| Crystal | Symmetry | Functional | In-site bond distance averaged over the first neighbor shell [Å] |
|---|---|---|---|
| ordered InTeBr0.5I0.5 | No. 8 | HSE06+D3 | 2.738 |